Simulation summary

With PBEsol on HSE06 geometries, we obtain for N on O's site next to interstitial Li in wurtzite ZnO (P63mc) (charge +1, spin 1/2, about Cs symmetry, nucleus: Zn with 3 O at 1.97 to 2.00 Å and 1 N at 1.98 Å, 1.98 Å from the atom with the most spin) (remark: the isotropic part lacks core polarization) a ⁶⁷Zn isotropic hyperfine interaction A$_{iso}$ of -4.33 MHz and a ⁶⁷Zn dipolar hyperfine coupling T (A∥ = a$_{iso}$ + 2T) of 5.17 MHz.
With BEEF-vdW on rescaled rev-vdW-DF2 geometries, we obtain for outward diffusion of H at the Mo(111) surface (the most weakly bound atom of an adsorbed layer of 9.7 H atoms/nm² (5 per cell), with the others left on the surface, from its most stable site up to 2.15 Å deep to that on the surface) (remark: not checked against measurements) an overall barrier height excluding zero-point energy of 0.25 eV.
Calculations on wurtzite CdSe (P6₃mc) containing 1.1×10²¹ cm⁻³ of Al on the Cd site (6.25% substitution) (neutral dopants in a periodic supercell, lattice constants fixed at the undoped r2SCAN+rVV10 values, without SOC) with HSE06 on r2SCAN geometries (remark: this method missed its lab check) yield a theoretical band-gap change ΔE$_g$ for jellium electron doping of the pure host to the same carrier concentration of -0.128 eV, an increase in the absorption threshold energy on adding the same number of electrons to the undoped host in jellium of 1.534 eV, an optical effective mass of the undoped host with the same number of electrons added in a jellium background of 0.433 m_e and a Drude plasma frequency of the pristine host with the same electron concentration and a uniform compensating background of 1.87 eV.
Calculations on a Si3≡Si• dangling bond near the SiO$_2$/Si(001) interface, model 3 (0.8 Å into the Si from interface 2, total charge 0, reaction: Si• + HCl → Si-Cl + H) with RPBE (remark: one path at one site in one model; the start was held apart, and is no minimum; the released atom ends up bonded, not free; may include a change elsewhere in the stack; not checked against measurements) yield an initial-state energy, E$_{IS}$, with the lone neutral dangling bond and HCl in the gas phase as the energy zero of 1.54 eV.
Calculations on the complex formed by a Si-on-Hf antisite defect and a missing O atom in hafnon (HfSiO$_4$) (charge +1, spin 1/2, about Cs symmetry, nucleus: O with 1 Si at 1.63 Å and 2 Hf at 2.09 to 2.31 Å, 3.27 Å from the atom with the most spin, mean of 2 alike) with HSE06 (remark: this charge is never the stable one) yield a smallest-magnitude principal value of the ¹⁷O hyperfine tensor of -2.16 MHz, an intermediate-magnitude principal value of the ¹⁷O hyperfine tensor of -2.31 MHz, a ¹⁷O A-tensor eigenvalue of largest magnitude of -6.94 MHz and a core-polarisation term of the isotropic ¹⁷O HFCC of 1.03 MHz.
Calculations on Ir on Si's site in β-Si3N4 (P63/m) (charge 0, spin 1/2, about Cs symmetry, nucleus: Si with 4 N at 1.71 to 1.72 Å, 3.14 Å from the atom with the most spin) with DD-PBE0 on HSE06 geometries yield a site spin magnetisation (Voronoi-cell integration) of 0.007 electrons.
With r2SCAN+rVV10, we obtain for BaZrO$_3$ perovskite (2 Ga_Zr + 1 O vacancy per 8 f.u.) (lowest-energy configuration found, zero stress, space group Amm2) (remark: not checked against measurements; its symmetry isn't settled) an effective co-ordination number of zirconium of 5.9, a largest deviation of Zr from its ideal lattice site of 0.02 Å, an average bond length d$_{av}$ of Ga of 1.967 Å, a d$_{min}$ of Ga bonds of 1.874 Å, an effective co-ordination number of gallium of 4.9 and a largest deviation of Ga from its ideal lattice site of 0.22 Å.
Calculations on the reaction Ge-O-H* + LaCp3 → Ge-O-La(C5H5)2* + CpH (next cycle's ligand exchange; following O-H* + GeCl4 → O-GeCl3* + HCl and then O-GeCl3* + H2O → O-GeCl2(OH)* + HCl and then O-GeCl2(OH)* + H2O → O-GeCl(OH)2* + HCl and then O-GeCl(OH)2* + H2O → O-Ge(OH)3* + HCl; the grafted Ge is bonded to one O of the surface) on α-cristobalite SiO$_2$(101) surface with 4.9 single silanol groups/nm² (simulation cell of area 1.63 nm²) with HSE06-D3(BJ)//r2SCAN+rVV10 yield a theoretical band gap of the thin slab before the reaction step (surface states included) of 7.57 eV, a highest occupied orbital energy E$_{HOMO}$ of the unreacted slab (vacuum level at zero) of -9.00 eV, a lowest unoccupied eigenvalue of the slab prior to the step (E$_{vac}$ = 0) of -1.44 eV, a theoretical transition-state bandgap of the thin slab with surface states included of 3.89 eV, a theoretical thin-slab E$_g$ including surface states after reaction and desorption of any gaseous byproduct of 4.38 eV and a top of the slab's occupied states referenced to vacuum after the step once any gaseous product has left of -5.88 eV.
Calculations on a Zn atom (bonded to 4 O at 1.93 to 2.03 Å; 2.7 Å from the defect's centre; 0.3 Å into the amorphous HfO2 from the interface) at an O vacancy (charge +2; 2.0 Å into the amorphous InGaZn4O7 from the interface) in a stack of non-crystalline HfO$_2$ layer over a non-crystalline InGaZn$_4$O$_7$ underlayer with HSE06 ΔSCF (remark: atoms' shifts narrowly missed their lab check; one small model of the interface; includes a wider rearrangement of the stack; atoms move off their sites; includes this model's interface dipole) yield a ΔE$_B$(Zn 2p) referenced to the average line position inside the a-InGaZn$_4$O$_7$ layer without the defect of 0.30 eV.
With r2SCAN+rVV10, we obtain for atomic N adsorbed on hydroxylated tetragonal SrTiO3(001), SrO-ended, with 3.3 OH that bridge two Sr and 3.3 lattice OH per nm² (adsorbate density 0.83 nm^-2) (remark: the real surface's reconstruction is left out; the surface is metastable, as it has a lower form; a bond of the surface opens) a slab deformation energy of 3.89 eV, an interaction energy of adsorbate and substrate frozen in their adsorbed geometries of -5.68 eV, a nonlocal dispersion contribution to the adsorption energy of -0.11 eV, a change in zero-point vibrational energy on adsorption of 0.11 eV and a largest harmonic wavenumber of the adsorbed species of 1288 cm-1.
Calculations on a C atom (bonded to 3 H and C; one of 8 alike) of intact adsorbed Ti(OiPr)4 on bare NiSi(010), in the setting Pnma, whose b is the shortest axis (coverage 0.44 per nm²) with PBEsol ΔSCF on r2SCAN+rVV10 geometries (remark: its lab check passed, but had no case like this; the thin slab distorts; the surface is metastable, as it has a lower form; partly dissociated, with a bond stretched by over 18%) yield a BE(C 1s) relative to the Fermi edge with single-line experimental calibration of 285.24 eV.
Calculations on a top Zr atom (originally bonded to 6 F) carrying 1 py (py = pyridine) on ZrF$_4$ in the amorphous phase (cell area 1.39 nm²) with r2SCAN+rVV10 (remark: one site of one small amorphous model) yield a Bader net atomic charge (NAC) of Zr of 2.85 e, a total Bader charge of the ligands of 0.18 e, a Zr atom outward displacement of 0.05 Å, a smallest bond length linking the zirconium atom to the surface of 2.04 Å and a number of remaining Zr–surface bonds of 5.
With ωB97M-V//ωB97X-D3(BJ), we obtain for the gas-phase dissociative ionization e⁻ + YH(OiPr)2 → Y(OiPr)2 + H⁺ + 2 e⁻ (remark: not checked against measurements) a thermochemical threshold at 0 K of 16.48 eV.
With HISS, we obtain for Tc incorporated on the Zr sublattice in monoclinic ZrO$_2$ (P2$_1$/c, no. 14) (total magnetic moment 2 μB for q = -1 and 1 μB for q = -2) (remark: the spin is unsure; such barriers missed their lab check, and real ones can be far lower) an electron capture barrier E$_b$ (classical, CCD, initial charge state q = -1) of 0.01 eV and a Marcus barrier for electron capture in charge state -1 of 0.01 eV.
Calculations on dissolved Ir in HfN (Fm-3m) (rich limits set by the pure elements or spontaneous vacancies, ignoring other compounds) with RPBE on r2SCAN geometries (remark: not checked against measurements) yield an equilibrium E$_a$ for interstitial diffusion from the ground-state site, Hf-rich of 6.75 eV and an equilibrium E$_a$ for interstitial diffusion from the ground-state site, N-rich of 6.61 eV.
With LAK with a full core hole on r2SCAN geometries, we obtain for an O atom (neighbours Ga at 1.90 Å (which has 4 O), Zn at 1.97 Å (4 O), In at 2.16 Å (5 O), In at 2.42 Å (5 O)) in a-InGaZnO$_4$ (low density, 4.75 g/cc) (undefected host, quenched structure no. 5, broadening width 1 eV, energies corrected to reproduce the experimental peak in ZnO) (remark: not checked against measurements; a learned potential made the glass) an O K-edge XANES peak height (absolute cross section, peak 1 of 3) of 0.93 Mb, an oxygen K-edge photoabsorption cross section at peak 2 of 3 of 0.82 Mb and an O K-edge NEXAFS cross section at the 3rd of 3 maxima of 0.64 Mb.